Relaxed structures from a DFT study of rutile TiO2; (111) film at +3% biaxial strain

They can include metastable forms, forms that only their symmetry keeps from distorting, and reference structures, such as a clean host or a free molecule. Many lattices were held, and may come from another functional. Learned potentials proposed many of the starting structures, and made any amorphous part.

A crystal, started in the rutile structure (TiO2), relaxed in r2SCAN+rVV10 while clamped as a (111) film:
{"group": "C2", "cell": {"a": 13.245, "b": 6.677, "c": 6.569, "beta": 117.09}, "sites": [["O", "4c", 0.0021, 0.9953, 0.8082], ["O", "4c", 0.0021, 0.4918, 0.3077], ["O", "4c", 0.1251, 0.8013, 0.6245], ["O", "4c", 0.1252, 0.6857, 0.1249], ["O", "4c", 0.1259, 0.1875, 0.6268], ["O", "4c", 0.1259, 0.299, 0.1259], ["O", "4c", 0.2474, 0.492, 0.9409], ["O", "4c", 0.2482, 0.9949, 0.4428], ["Ti", "2a", 0, 0.5164, 0], ["Ti", "2b", 0, 0.9704, 0.5], ["Ti", "4c", 0.1246, 0.0154, 0.116], ["Ti", "4c", 0.1252, 0.4722, 0.6339], ["Ti", "4c", 0.2498, 0.4941, 0.2639]]}

A crystal, started in the rutile structure (TiO2), relaxed in LDA while clamped as a (111) film:
{"group": "C2", "cell": {"a": 13.089, "b": 6.63, "c": 6.515, "beta": 117.07}, "sites": [["O", "4c", 0.0025, 0.9945, 0.8079], ["O", "4c", 0.0028, 0.4926, 0.3081], ["O", "4c", 0.1253, 0.1876, 0.6261], ["O", "4c", 0.1254, 0.2993, 0.1256], ["O", "4c", 0.1255, 0.8001, 0.6252], ["O", "4c", 0.1256, 0.687, 0.1251], ["O", "4c", 0.2472, 0.4921, 0.9419], ["O", "4c", 0.2476, 0.995, 0.4423], ["Ti", "2a", 0, 0.515, 0], ["Ti", "2b", 0, 0.972, 0.5], ["Ti", "4c", 0.1249, 0.0136, 0.1215], ["Ti", "4c", 0.1251, 0.4737, 0.6289], ["Ti", "4c", 0.2499, 0.4937, 0.2557]]}
